Calculated properties

## HfFe₄Ge₂ (P4₂/mnm, #136)
r2SCAN results
magnetization M: 1.37 μ_B/atom

## 1T-PtTe₂
rev-vdW-DF2 results
magnetization M: 0.00 μ_B/atom

## Sm₂CuGe₂O₈ (Cm, #8)
r2SCAN results
remark: 4f moments left out
magnetization M: 0.00 μ_B/atom

## YSc₂Te (Cmcm, #63)
PBEsol results
magnetization M: 0.00 μ_B/atom

## GeB₃₁N₃₂ (Imm2, #44)
r2SCAN+rVV10 results
magnetization M: 0.00 μ_B/atom

## U3Pt3Sb4 (I-43d)
r2SCAN results
magnetization M: 0.00 μ_B/atom

## CaHfN₂ (I4₁/amd, #141)
r2SCAN results
magnetization M: 0.00 μ_B/atom

## PtSi₃P₂ (P1, #1)
r2SCAN results
magnetization M: 0.00 μ_B/atom

## Hf15ZrC8N8 (P1)
r2SCAN results
magnetization M: 0.00 μ_B/atom

## RbNb₃O₈ (P2₁/m, #11)
r2SCAN results
magnetization M: 0.00 μ_B/atom

## MnSc2O4 (Fd-3m)
r2SCAN+U results
magnetization M: 0.00 μ_B/atom

## V₁₆AsSe₁₅ (Cm, #8)
r2SCAN results
magnetization M: 0.00 μ_B/atom

## NiP₄O₁₁ (P-1, #2)
r2SCAN+U results
remark: the magnetic order is undecided
magnetization M: 0.12 μ_B/atom

## TaP₂ (C2/m, #12)
r2SCAN results
magnetization M: 0.00 μ_B/atom

## ScRh₃Ga₂ (Cmmm, #65)
r2SCAN results
magnetization M: 0.00 μ_B/atom

## Mg3Au6Cd (P21/m)
r2SCAN results
magnetization M: 0.00 μ_B/atom

## B₂C₁₈O₄F₁₂ (P2₁/c, #14)
r2SCAN+rVV10 results
magnetization M: 0.00 μ_B/atom

## Pd₅Si₂ (C2/c, #15)
r2SCAN results
magnetization M: 0.00 μ_B/atom

## Sr2RhZn (R3m)
r2SCAN+rVV10 results
magnetization M: 0.00 μ_B/atom

## ZrTi₂ (P6/mmm, #191)
LDA results
magnetization M: 0.00 μ_B/atom

## IrO2 (P42/mnm)
r2SCAN results
magnetization M: 0.00 μ_B/atom

## rock-salt PaP
r2SCAN results
magnetization M: 0.00 μ_B/atom

## rhombohedral Zn₂GeO₄
r2SCAN results
magnetization M: 0.00 μ_B/atom

## CaV₂O₆ (C2/m, #12)
r2SCAN+U results
magnetization M: 0.00 μ_B/atom

## KZnSb (P4/nmm, #129)
r2SCAN+rVV10 results
magnetization M: 0.00 μ_B/atom

## BaW₂O₆ (C2/m, #12)
HSE06 results
magnetization M: 0.00 μ_B/atom

## ErBi₁₅Nb₁₆O₆₄ (P1, #1)
r2SCAN results
remark: 4f moments left out
magnetization M: 0.00 μ_B/atom

## KBaPrWO₆ (F-43m, #216)
r2SCAN results
remark: 4f moments left out
magnetization M: 0.00 μ_B/atom

## Ba₃Ga₄O₉ (R-3m, #166)
r2SCAN results
magnetization M: 0.00 μ_B/atom

## La₂Zn₅In (Amm2, #38)
r2SCAN results
magnetization M: 0.00 μ_B/atom

## ZnBeTe₂ (P-4m2, #115)
r2SCAN results
magnetization M: 0.00 μ_B/atom

## Fe₁₃Sb₃ (Pm-3m, #221)
r2SCAN results
magnetization M: 2.15 μ_B/atom